| formula | space group | method | theoretical QP gap Eg (G₀W₀, no e–h interaction) [eV] |
|---|---|---|---|
| Na2PtH4 | I4/mmm | G0W0@r²SCAN, before the exciton | 4.45 |
| CoPS | No. 29 | G0W0@r²SCAN, before the exciton | 1.84 |
| ordered Ga0.5Al0.5PO4 | No. 5 | G0W0@r²SCAN, before the exciton | 8.94 |
| KScS2 | R-3m | G0W0@r²SCAN, before the exciton | 3.55 |
| MgP2H4 | No. 115 | G0W0@r²SCAN, before the exciton | 5.46 |
| Li3Sc3Te2O12 | No. 146 | G0W0@r²SCAN, before the exciton | 6.21 |
| Ga5Al(BO3)6 | P-1 | G0W0@r²SCAN, before the exciton | 7.58 |
| ordered CaGe0.5Si0.5N2 | No. 82 | G0W0@r²SCAN, before the exciton | 5.40 |
| β-ZrNCl | - | G0W0@r²SCAN, before the exciton | 2.95 |
| Li3TaSe4 | P-43m | G0W0@r²SCAN, before the exciton | 4.61 |
| K2(ClO2)(ClO4) | No. 11 | G0W0@r²SCAN, before the exciton | 7.33 |
| ordered LaGa0.5Al0.5O3 | No. 148 | G0W0@r²SCAN, before the exciton | 6.81 |
| BeSiO3 | Cmce | G0W0@r²SCAN, before the exciton | 9.33 |
| CsTlCl2 | Fm-3m | G0W0@r²SCAN, before the exciton | 6.12 |
| ordered Sr0.5Ca0.5O | No. 166 | G0W0@r²SCAN, before the exciton | 5.86 |
| Li2WO4·H2O | No. 4 | G0W0@r²SCAN, before the exciton | 8.39 |